crystal & space group & system & theory & remark & result \\
\hline
Al3GaP4 & P-43m, cubic & In dopant on an Al site, chemically ordered alloy, growth conditions giving the lowest formation energy, Δμ(In) = -0.76 eV, Δμ(Al) = -1.49 eV with respect to elemental In and Al & r2SCAN with HSE06 band edges & not checked against measurements & formation energy with Fermi level at valence band top (charge 0) 0.14 eV; formation energy with Fermi level in mid gap 0.14 eV \\
clean (10-10)-oriented GaN surface & - & Al atom (bonded to 3 C, and to N of the surface) of intact adsorbed AlEt3, at a coverage of 1.01/nm² & r2SCAN ΔSCF on r2SCAN+rVV10 geometries & its lab check passed, but had no case like this; its calibration, in a metal, may not carry over; at best metastable, as a reacted form is lower & core-level Al 2p3/2 binding energy (from the vacuum level of the adsorbate-free surface, calibrated to one measured line) 78.02 eV \\
interstitial chlorine near the interface between amorphous HfO2 and the underlying amorphous InGaZn4O7 & - & 3.2 Å into the amorphous InGaZn4O7 from interface 2, bonded to 3 Hf + 1 In + 1 Zn at charge +3, bonded to 2 Zn at charge -1 & TASK & one site in one model; the glass itself may hold the carrier; not converged with the cell's size; the same calculation in HSE06 missed its lab check & transition level above valence band of amorphous InGaZn4O7 (+1/-1) 0.39 eV \\
cyclo[CCHCHCHCH] adsorbed on Si-terminated PtSi(011) (axes b < a < c) precovered with 15.8 Si per nm² & - & 1.58 nm² cell & rev-vdW-DF2 & the surface itself rearranges; the search may have missed a lower arrangement of the layer & net Bader charge on the adsorbate -1.29 e; work function change on adsorption -0.27 eV; highest harmonic wavenumber of the adsorbate 3134 cm-1 \\
rutile titania & - & Cr dopant on a Ti site, charge -1, spin 3/2, about D2h symmetry, nucleus: Ti with 6 O at 1.89 to 2.00 Å, 2.91 Å from the atom with the most spin, mean of 2 alike & r2SCAN on HSE06 geometries & hardly checked against measurements for such a metal; in a test radical the isotropic part was over 25% off the all-electron value & isotropic ⁴⁷Ti hyperfine coupling a -1.36 MHz; axial ⁴⁷Ti hyperfine coupling b (A∥ = a + 2b) -0.11 MHz \\
niobium disilicide (NbSi2) & P6_222, hexagonal & C40-type, [10-10] tensile loading, transverse and shear stresses relaxed & DFT (PBEsol) & not checked against measurements & engineering tensile strain at the peak stress 16.4 % \\
monoclinic ZrO2 & P21/c & Ag on Zr's site, charge -2, spin 1/2, about C1 symmetry, nucleus: Zr with 7 O at 1.99 to 2.28 Å, 3.71 Å from the atom with the most spin & DD-PBE0 on HSE06 geometries & hardly checked against measurements for such a metal; the isotropic part is numerically unsure by about 3 MHz; the isotropic part lacks core polarization & isotropic ⁹¹Zr hyperfine coupling a -9.80 MHz \\
aminated monoclinic HfO2(001), with 3.8 bridging NH2 and 3.8 bridging OH per nm² & - & band of the bend of NH bonded to two Hf and Mo (the lower in wavenumber of 2 such; one mode per cell) at the reacting site after the step N-H* + MoO2Cl2 → N-MoO2Cl* + HCl, 1.1 nm² cell & rev-vdW-DF2 & not checked against measurements; the product may have lower forms & infrared intensity (per cell, field normal to the surface) 0.1 km/mol \\
dissociation step *CHCCCO → *CHCC + *CO on the (100) facet of Ir & - & - & rev-vdW-DF2 & not checked against measurements & reaction energy (each species adsorbed separately) -0.63 eV \\
AlAs (F-43m) with Si on 1.56% of the Al sites (3.4×10²⁰ cm⁻³) & - & periodic array of neutral dopants, at the undoped r2SCAN lattice, no spin-orbit coupling & TASK on r2SCAN geometries & not checked against measurements & Fermi level above the conduction band edge (undoped host with as many electrons in jellium) 0.233 eV \\
transition state of hydrogen in-diffusion at the (10-11) surface of ruthenium & - & most weakly bound H adatom at a coverage of 15.1 atoms/nm² (10 per cell), the rest remaining adsorbed, between its most stable surface site and its most stable subsurface site within 2.15 Å of the surface & rev-vdW-DF2 & the saddle leads to a state with another adatom moved & height of H above the clean surface's top atoms -0.11 Å; distance from H to the nearest Ru 1.64 Å; distance from H to the nearest H 2.07 Å; distance from H to the nearest other H of the layer 2.07 Å; Bader charge of H -0.23 e \\
bare (1-102)-oriented α-Al2O3 substrate & - & ordered monolayer of the thiol C12H26S (R-SH → RS* + H*, R = dodecyl, H* on a surface anion), areal density 2.74 nm⁻², 2-molecule supercell & BEEF-vdW on rev-vdW-DF2 geometries & this kind of calculation missed its lab check; such changes were mostly too negative & change in work function on coating (the step in the vacuum level, with no band bending) 0.24 eV \\
bare W(110) & - & Ti atom (in Cl2Ti; bonded to 2 Cl, and to 4 W of the surface) of the adsorbed product of the step TiCl3* → TiCl2* + Cl* (earlier: TiCl4 dissociates at its bond to Cl), coverage 0.88 per nm² & RPBE ΔSCF on r2SCAN+rVV10 geometries & its lab check passed, but had no case like this; its calibration, in a metal, may not carry over; the product may have lower forms; less sure for a transition metal in a compound & core-level Ti 2p3/2 binding energy (from the Fermi level, calibrated to one measured line) 453.95 eV \\
interfacial Ga in the Cu(111)/Ta-TaN(0001) coincidence interface (Ta-terminated TaN, WC structure type) & - & substitution at the most open Cu site, coverage one solute per 0.66 nm², 4 and 3 surface cells matched, relative rotation 30°, TaN strained -0.6% and -0.6% & DFT (r2SCAN) & not checked against measurements; an idealized interface, with no sites tried inside the TaN & segregation energy from a substitutional site in bulk Cu (negative if bound) -0.08 eV \\
amorphous InZnO_x (In/Zn = 1/1) & - & O atom (bonded to 2 In and 2 Zn at 1.95 to 2.18 Å), pristine, quenched model 6 & LAK on r2SCAN geometries & such values missed their lab check; a learned potential made the glass & quadrupole coupling C_Q of ¹⁷O 2.20 MHz \\
cyclo[C(CHCH3)CHCHCHCH] adsorbed on Rh(100) & - & - & RPBE//rev-vdW-DF2 & the same calculation in rev-vdW-DF2 missed its lab check on binding energies & harmonic free energy of adsorption at 10 Pa (200 °C) -0.66 eV; harmonic free energy of adsorption at 10 Pa (300 °C) -0.36 eV; harmonic free energy of adsorption at 10 Pa (400 °C) -0.06 eV \\
titanium monosilicide (TiSi) & Pnma, orthorhombic & (100) face, FeB-type structure, axes b < c < a, 19.5 Å slab, with a stepped cut in a cell of 4.99 × 7.26 Å, on one of the slab's two faces, for the outermost Si atom & DFT (r2SCAN) & r2SCAN probably overstates the clean faces' magnetism & Bader charge -1.34 e; shortest Si-Ti distance 2.491 Å; atomic magnetic moment 0.04 μB \\
amorphous In-Ga-Zn-O (In:Ga:Zn = 4:2:3) & - & H atom (neighbours Ga at 1.62 Å (which has 2 O), In at 2.06 Å (5 O); nearest O at 2.36 and 2.48 Å) at an O vacancy with one H 2.8 Å away (charge 0; as H on metal; the missing O was bonded to 2 In and 1 Ga; the metals nearest to the vacant site are Ga at 1.8 Å, Ga at 2.3 Å, In at 2.4 Å, Zn at 2.5 Å and In at 2.9 Å) & DFT (r2SCAN) & a learned potential made the glass; it may ionize in a larger cell; this form is never the stable one in HSE06 & net s spin on the atom (in its PAW sphere) 0.041 electrons \\
ZnCu & Pm-3m, cubic & under (110)[1-11] shear, all other stress components relaxed & RPBE & so low a stress is rough, and there may be a later peak & true shear stress (at 1.4% shear strain) 0.13 GPa; true shear stress (at 2.4% shear strain) 0.27 GPa; true shear stress (at 3% shear strain) 0.34 GPa; true shear stress (at 3.5% shear strain) 0.40 GPa; true shear stress (at 4.4% shear strain) 0.41 GPa; true shear stress (at 4.8% shear strain) 0.39 GPa \\
Hf0.5Zr0.5O2 (orthorhombic, (100) orientation) on SiO2 (amorphous) & - & Hf atom (bonded to 5 O at 1.97 to 2.09 Å; 3.8 Å from the defect's centre; 1.5 Å into the orthorhombic Hf0.5Zr0.5O2 from the interface) at an O vacancy with added N (charge +5; 1.0 Å into the amorphous SiO2 from the interface) in a stack & hybrid DFT (HSE06) & one small model of the interface; the alloy is an ordered stand-in; includes a wider rearrangement of the stack; atoms move off their sites; the passivant doesn't stay bonded at the defect & intrinsic-atomic-orbital (IAO) charge of Hf (ground state) 1.57 e \\
amorphous GaZnO_x (Ga/Zn = 5/1) & - & O atom (bonded to 2 Ga and 1 Zn; 3.33 Å from the defect) at an O vacancy holding one H (charge -1; as H on metal; the missing O was bonded to 3 Ga; nearest metals Ga at 1.9 Å, Ga at 2.0 Å, Ga at 2.5 Å, Ga at 2.9 Å and Zn at 3.0 Å) & LAK on r2SCAN geometries & such values missed their lab check; a learned potential made the glass; metals trap two of the electrons; includes a lasting rearrangement of the glass & quadrupole coupling C_Q of ¹⁷O 5.23 MHz \\
H/Si(110) at 1 ML on top Si sites, with an excess of 6.4 H per nm² & - & recoil ejection of SiH3 from the surface, 1.25 nm² cell, 0 K, initial velocity along the outward normal given to the whole SiH3 unit, which is anchored by 1 Si-Si bond and whose Si sits 1.36 Å below the top atom & r2SCAN molecular dynamics & this method missed its lab check on differences between elements' cohesive energies; the threshold for a recoil of one of its atoms alone could be quite different & threshold recoil energy 5.00 eV; ratio of the threshold recoil energy to the frozen-atom removal energy 1.61 \\
gaseous Cu(nacnac)(NCMe) & - & name: (acetonitrile)(N,N'-dimethyl-2,4-pentanediiminato)copper & G0W0@ωB97X-D3(BJ)//ωB97X-D3(BJ) & not checked against measurements & binding energy of occupied level 13 (counted from the highest, with levels of like energy grouped) 13.1 eV; binding energy of occupied level 14 (counted from the highest, with levels of like energy grouped) 13.5 eV; binding energy of occupied level 15 (counted from the highest, with levels of like energy grouped) 13.5 eV; binding energy of occupied level 16 (counted from the highest, with levels of like energy grouped) 13.7 eV; binding energy of occupied level 17 (counted from the highest, with levels of like energy grouped) 13.9 eV; binding energy of occupied level 18 (counted from the highest, with levels of like energy grouped) 14.3 eV \\
dissociation of adsorbed SiFI3 into adsorbed SiFI2 and I on Mo/Si-terminated tetragonal MoSi2(110) & - & - & optB88-vdW//rev-vdW-DF2 & the same calculation in rev-vdW-DF2 missed its lab check; it probably has a faster way to split & activation barrier from the adsorbed reactant 0.32 eV; energy of the transition state relative to the gas-phase reactant -2.82 eV \\
Pca2_1 Hf0.5Zr0.5O2 (001) slab in vacuum (6 cation layers) & - & polarized along c, alternating planes of hafnium and zirconium, ion pairs added at 1 per 26 Å², Cl⁻ on the positive face and H⁺ on the negative face & PBEsol on r2SCAN+rVV10 geometries & not checked against measurements; rough, as the bare film leaves this phase & energy change from the bare film (per pair of charges put on the faces, taking up HCl, negative if favorable) -1.013 eV \\
β-Si3N4(0001) with 6.0 F and 6.0 NH per nm² & - & Cl atom (bonded to Ta; Cl-Ta 2.30 Å; one of 4 alike) of intact adsorbed TaCl5, coverage 0.67 per nm² & PBEsol ΔSCF on r2SCAN+rVV10 geometries & its lab check passed, but had no case like this & core-level Cl 2p3/2 binding energy (from the vacuum level of the adsorbate-free surface, calibrated to one measured line) 204.56 eV \\
zinc blende indium(III) phosphide & - & missing P atom adjacent to a C dopant on a P site, charge +2, atom: C with 4 In at 2.17 to 2.27 Å, part of the defect & PBEsol ΔSCF on r2SCAN geometries & such values missed their lab check; one k-point can split like atoms by about 0.3 eV & core-level C 1s binding-energy shift (relative to C on P's site at charge -1) 0.78 eV \\
V_O near the SiO2/GaN interface on the polar faces of GaN & - & 3.0 Å into the amorphous SiO2 from interface 1, the Ga face, (0001), of GaN against SiO2, total charge 0, reaction: among the atoms of Si-Si + a free H atom, a step that breaks Ga-O and forms Si-H & HISS & one path at one site in one model; not checked against measurements & energy of the final state relative to the neutral site alone and a free H atom -1.74 eV \\
one Cu adatom at the A step of Ti(0001), the step with a square microfacet & - & - & transition-state theory on r2SCAN+rVV10 with PBEsol's prefactor & this method missed its lab check on barriers; the program warned about an electronic state; only a scale, as the barrier is under 3 kT & rate per path of hopping on the terrace (25 °C) 1.3e+12 s⁻¹; rate per path of hopping on the terrace (100 °C) 1.4e+12 s⁻¹; rate per path of hopping on the terrace (250 °C) 1.6e+12 s⁻¹; rate per path of hopping on the terrace (400 °C) 1.7e+12 s⁻¹ \\
the gas-phase ion-pair formation e⁻ + YCl3(thf) → YCl3⁻ + THF⁺ + e⁻ & - & thf: tetrahydrofuran & r2SCAN-D4//ωB97X-D3(BJ) & not checked against measurements & thermochemical threshold energy at 0 K 8.89 eV \\
gaseous ZrF3 & - & name: zirconium trifluoride & binary-encounter-Bethe (BEB) theory on G0W0 levels//ωB97X-D3(BJ) & not checked against measurements & total electron-impact ionization cross section at 70 eV 7.49 Å²; total electron-impact ionization cross section at 100 eV 7.85 Å²; total electron-impact ionization cross section at 200 eV 7.00 Å²; total electron-impact ionization cross section at 500 eV 4.54 Å²; total electron-impact ionization cross section at 1000 eV 2.87 Å² \\
the gas-phase ligand exchange TiF4 + TiCl4 → TiClF3 + TiCl3F & - & - & PW6B95-D3(BJ) on a saddle from the learned potential OrbMol-v2 & not checked against measurements; DFT didn't confirm this saddle & transition-state electronic energy relative to the separated reactants (singlet path, step 2 of 2) -15.4 kJ/mol \\